Zn8S3Te5 (space group Pm) | HSE | theoretical largest gap near E_F: 1.430 eV | theoretical occupied-unoccupied gap: 1.430 eV
Pt2TaMg (space group P4/mmm) | MACE-MPA-0 (machine-learned potential) | C44: 100.6 GPa | Poisson's ratio (Voigt–Reuss–Hill average): 0.291 | polycrystalline P-wave velocity: 4.044 km s⁻¹ | transverse sound velocity v_t of the polycrystalline aggregate: 2.197 km s⁻¹ | Debye temperature from elastic wave velocities: 288.6 K
Sn5Se6 (space group C2/m) | LAK (remark: doubtful: it includes the strain energy of another functional's geometry) | E_f: -0.3 eV per atom
AlGaSeS (space group P3m1), 2D form, layer count 1 | r²SCAN | theoretical VBM–CBM gap: 2.4 eV
Bi2SSeTe (space group P21/m) | rev-vdW-DF2 (remark: doubtful: the gap is so narrow that the bands may be inverted) | directional harmonic mean hole mass ⟨1/m_h*⟩⁻¹: 0.168 m0
ZnRu4Hf5 (space group P4/mmm), V_Zn^0 defect, 40-site supercell | BEEF-vdW | D(E) averaged from about 0.4 eV below to about 0.4 eV above E_F: 0.366 states/eV per atom
NiCo2Hf3Si3 (space group P3m1) | r2SCAN+rVV10 | D(E) averaged from about 0.4 eV below to about 0.4 eV above E_F: 0.399 states/eV per atom
Pt9Zn2Sn (space group P4/mmm), neutral Zn vacancy, 24-atom cell, from the pure elements | MACE-MPA-0 (machine-learned potential) | formation energy E_f: 2.2 eV
Ru5NbSi4(110) surface (space group P4/mmm), film thickness 6.2 Å | r²SCAN | work function φ: 4.7 eV
beta-tungsten silicide, Au_W defect, sublattice concentration 1/9 | SevenNet-l3i5+D3(BJ) (machine-learned potential) | energy of substitution: 2.8 eV
indium orthoarsenate (InAsO4) (space group I41/amd), (110) facet, film thickness 9.7 Å | HSEsol | ionisation energy: 9.1 eV
Cd5MgTe6 (space group P2) | evGW0@r2SCAN | theoretical largest gap near E_F: 1.790 eV | theoretical occupied-unoccupied gap: 1.790 eV
Ta2TiGe6 (space group C222) | SOGGA | D(E) averaged from about 0.2 eV below to about 0.2 eV above E_F: 0.293 states/eV per atom
Al9WTi2 (space group Fmmm) | r2SCAN+SOC (remark: doubtful: it includes the strain energy of another functional's geometry) | enthalpy of mixing ΔH_mix from the I4/mmm end members TiAl3 and WAl3: -41.49 meV/atom
LaPd2GeSb (space group P4/nmm) | DFT-LDA | D(E) averaged from about 0.2 eV below to about 0.2 eV above E_F: 0.422 states/eV per atom
Hf2IrSi2 (space group Immm), (100) surface, 5.6 Å film | PET-MAD-S 1.6 (machine-learned potential) | surface formation energy: 2.6 J/m²
Ta3Zr2Ge4(010) surface (space group P21/c), film thickness 3.5 Å | HSEsol (remark: doubtful: it includes the strain energy of another functional's geometry) | surface formation energy: 2.5 J/m²
Ag4Sr2Te3S (space group Amm2) | BEEF-vdW | average volume per atom: 28 Å3/atom
BiPtS (space group P213) | r²SCAN | a-axis lattice constant: 6.354 Å | calculated density: 11.29 g/cm³ | mean nearest-neighbour (NN) spacing: 2.592 Å | shortest interatomic distance: 2.554 Å
dibarium silicide (Ba2Si) (space group Pnma), P_Si defect, sublattice concentration 1/8 | vdW-DF2 | theoretical occupied-unoccupied gap: 0.000 eV
Mg3Y3IrCuZn (space group P3), neutral Mg-on-Y antisite, 27-atom cell, from the pure elements | HSE (remark: doubtful: it includes the strain energy of another functional's geometry) | formation energy E_f: 0.9 eV
GaCuOS(001) surface (space group P21/c), film thickness 5.9 Å | HSE | mean nearest-neighbour (NN) spacing: 1.998 Å | slab thickness between the outermost nuclei: 6.153 Å | shortest interatomic distance: 1.767 Å
In2Pd2Sc(0001) surface (space group P-3m1), film thickness 10.9 Å | HSE | D(E) averaged from about 0.2 eV below to about 0.2 eV above E_F: 0.240 states/eV per atom
La3CaTe4 (space group P63/mmc), Se_Te defect (next to 3 Ca and 3 La), Se doping level: 12.5% | SOGGA | D(E) averaged from about 0.4 eV below to about 0.4 eV above E_F: 0.587 states/eV per atom